| crystal | space group | system | functional | remark | isotropic ¹³C hyperfine coupling constant [MHz] | dipolar ¹³C hyperfine coupling constant T (A∥ = a<sub>iso</sub> + 2T) [MHz] |
|---|---|---|---|---|---|---|
| 4H-carborundum | P6<sub>3</sub>mc | nitrogen at an interstitial site paired with a carbon interstitial (N<sub>i</sub>–C<sub>i</sub>), 4H polytype, charge 0, spin 1/2, about C1 symmetry, nucleus: C with 1 N at 1.43 Å, 1 C at 1.50 Å and 2 Si at 1.84 to 1.85 Å, 1.5 Å from the atom with the most spin | r2SCAN on HSE06 geometries | this charge is never the stable one; in a test radical the isotropic part was over 25% off the all-electron value | -14.5 | 5.32 |